First-principles data

Q: What does DFT (PBE) give for Pt2Si3 (P63/mmc)?
A: The density of electronic states g(E) within roughly 0.2 eV on either side of the Fermi level is 0.309 states/eV per atom.

Q: What does DFT-LDA give for Th2In (I4/mcm)?
A: The density of electronic states g(E) within roughly 0.2 eV on either side of the Fermi level is 1.070 states/eV per atom.

Q: What does DFT (PBE) give for Fe3MnB2 (Fmm2)?
A: The density of electronic states g(E) within roughly 0.2 eV on either side of the Fermi level is 0.735 states/eV per atom, the spin polarization near E<sub>F</sub> is -9.27 % and the largest atomic spin magnetic moment is 1.896 μ_B.

Q: What does DFT (PBE) give for Co<sub>5</sub>Pd<sub>3</sub> (P-6m2) (+1% [0001] uniaxial strain)?
A: The density of electronic states g(E) within roughly 0.2 eV on either side of the Fermi level is 1.089 states/eV per atom, the spin polarization near E<sub>F</sub> is -57.24 %, the largest atomic spin magnetic moment is 1.855 μ_B, the energy difference ΔE with respect to the unstrained lattice is 1.010 meV/atom and the uniaxial normal stress (compression negative) is 2.541 GPa.